Computed values

compound  space group  system  functional  result
InAlTe2  Cm, monoclinic  -  HISS  theoretical E_gap 0.89 eV
BaScSiF  P4/nmm, tetragonal  -0.75% biaxial strain in the (100) plane  r²SCAN  strain-induced change in total energy 0.794 meV atom⁻¹; average in-plane stress (σ_xx + σ_yy)/2 (tensile > 0) -0.681 GPa
Rb2KInI4  P2/m, monoclinic  -  optB88-vdW  theoretical E_gap 2.96 eV
YZrB4  P6/mmm, hexagonal  -  LDA  single-crystal elastic constant C33 412.7 GPa; single-crystal elastic constant C44 223.1 GPa; ν (Hill average) 0.136; polycrystalline longitudinal sound velocity 9.260 km s⁻¹; polycrystalline shear wave velocity 6.013 km s⁻¹; Debye temperature Θ_D from the average sound velocity 893.3 K